r2SCAN meta-GGA run on CuAu-ordered Al0.5Ga0.5N (remark: doubtful: it includes the strain energy of another functional's geometry) finished: energy of mixing from GaN and AlN in the F-43m structure = -0.061 meV/atom
PET-OMat-S (machine-learned potential) run on ordered Al0.25Ga0.75N (space group P-43m, no. 215) finished: energy of mixing from GaN and AlN in the F-43m structure = 1.805 meV/atom